DFT results

alpha-cristobalite SiO2 (101) surface carrying 4.9 × 10¹⁴ single silanols/cm², band of the O-H stretch of OH bonded to Si (one mode per cell) at the reacting site after the step O-SiMe3* + SiCl4 → O-SiCl3* + SiMe3Cl (earlier: SiMe3(NMe2) binds at O-H and loses NMe2 as HNMe2), supercell cross-section 1.6 nm² by GGA-PBEsol (remark: the product may have lower forms) -> average length of the stretching bonds 0.970 Å